Simulation summary

formula; symmetry; case; method; remark; result
monoclinic hafnium(IV) oxide; -; W_Hf-Sn_Hf, q = -2, S = 1, approximate C1 symmetry; PBEsol on HSE06 geometries; -; "integrated spin density summed over all Hf sites 0.14 electrons; integrated spin density summed over all O sites 0.52 electrons; integrated spin density summed over all Sn sites 0.01 electrons; integrated spin density summed over all W sites 1.33 electrons"
3R-MoS2; R3m; Rh on Mo's site, in the growth that favours it most, with chemical potentials relative to the elements of -1.17 eV for Rh and -2.38 eV for Mo; r2SCAN+rVV10 with HSE06 band edges; "the defect may not keep this charge in a larger cell; an unsure finite-size correction; not checked against measurements"; defect formation energy ΔHD,q (q = -3, EF = EV) 6.69 eV